Calculated properties

orthorhombic Pt₂IrMg₃ (Cmmm, No. 65)
functional: r2SCAN
plasma frequency ωp: 5.74 eV
r.m.s. Fermi speed: 9.87 ×10⁵ m/s
product of resistivity and mean free path: 15.5 ×10⁻¹⁶ Ω m²
minimum plasma energy ħω_p: 5.44 eV
max. plasma freq.: 5.93 eV
ρλ product along the best axis: 15.1 ×10⁻¹⁶ Ω m²

cubic Zn₂CuSc (F4̄3m, No. 216)
functional: r2SCAN
plasma frequency ωp: 5.22 eV
r.m.s. Fermi speed: 6.54 ×10⁵ m/s
product of resistivity and mean free path: 12.4 ×10⁻¹⁶ Ω m²